Computed values

Ag1 Al1 In2 Sb2 Te2 (001) surface (P-4m2, tetragonal) by r2SCAN+rVV10 -> ionization potential 5.35 eV
SrIBr (P-3m1), (0001) surface by r2SCAN+rVV10 -> ionization potential 6.94 eV
Cd3 S1 Te2 (11-20) surface (P3m1, trigonal) by r2SCAN -> ionization potential 5.64 eV
Cs3 In1 O6 (0001) surface (R32, rhombohedral) by r2SCAN -> ionization potential 3.05 eV
Ag3V(SO4)3 (P-1), (110) surface by r2SCAN -> ionization potential 5.93 eV
CaCl2 (Pa-3), (111) surface by r2SCAN -> ionization potential 7.93 eV
Ca1 H2 O7 Ta2 (010) surface (Amm2, orthorhombic) by r2SCAN+rVV10 -> ionization potential 6.38 eV
YScS3 (Pnma), (121) surface by r2SCAN+rVV10 -> ionization potential 6.19 eV
Al3 Cu1 N5 P1 (103) surface (P-421m, tetragonal) by r2SCAN+rVV10 -> ionization potential 4.43 eV
BiSbS3 (Pnma), (100) surface by r2SCAN+rVV10 -> ionization potential 5.81 eV
Cs2PdI2Cl4 (I4/mmm), (101) surface by r2SCAN -> ionization potential 6.09 eV
Al1 Lu1 O3 (20-3) surface (P21/m, monoclinic) by r2SCAN -> ionization potential 5.16 eV
O5 S1 Sn1 (101) surface (P-1, triclinic) by r2SCAN -> ionization potential 9.39 eV
K2 Sn1 Te4 Zr1 (10-1) surface (P2/c, monoclinic) by r2SCAN+rVV10 -> ionization potential 3.99 eV
Bi1 F3 In2 O3 (101) surface (Pnma, orthorhombic) by r2SCAN+rVV10 -> ionization potential 5.90 eV
B1 C1 P1 Si1 (11-20) surface (P3m1, trigonal) by r2SCAN+rVV10 -> ionization potential 5.52 eV
Cs11 Ge16 Mg2 Na1 (001) surface (P21, monoclinic) by r2SCAN -> ionization potential 2.79 eV
Ba1 Mn1 O2 (01-12) surface (P3121, trigonal) by r2SCAN -> ionization potential 3.38 eV
BeZnGa2As2Te2 (P2221), (110) surface by r2SCAN -> ionization potential 5.27 eV
hexagonal Bi2Ge2Te5 (0001) surface by r2SCAN+rVV10 -> ionization potential 5.20 eV
wurtzite AlSb (10-10) surface by r2SCAN -> ionization potential 5.04 eV [expt.: AlSb (F-43m): ionisation energy 5.2 eV]
Al1 Cs2 Ga1 S1 Se3 (001) surface (C2/c, monoclinic) by r2SCAN -> ionization potential 4.61 eV
Mo4SiSe8 (F-43m), (100) surface by r2SCAN+rVV10 -> ionization potential 4.75 eV
Ag2 Mg1 Pb1 S4 (100) surface (I-4, tetragonal) by r2SCAN+rVV10 -> ionization potential 5.55 eV
delafossite AgScO2 (R-3m), (01-12) surface by r2SCAN -> ionization potential 5.43 eV
PtTeO3 (P21/m), (001) surface by r2SCAN+rVV10 -> ionization potential 4.52 eV
Fe6 Na5 O12 (001) surface (P-1, triclinic) by r2SCAN+U+rVV10 -> ionization potential 3.04 eV
Hf1 O6 Sr2 Ti1 (010) surface (Pc, monoclinic) by r2SCAN -> ionization potential 6.44 eV
Nb1 O5 V1 (100) surface (Pnma, orthorhombic) by r2SCAN -> ionization potential 8.55 eV
I2 Nb1 Te2 (001) surface (C2/m, monoclinic) by r2SCAN+rVV10 -> ionization potential 5.00 eV
Mg3 O12 Te1 W2 (010) surface (P2/c, monoclinic) by r2SCAN -> ionization potential 7.04 eV
Ba3 F3 N1 (10-1) surface (P21/m, monoclinic) by r2SCAN -> ionization potential 2.86 eV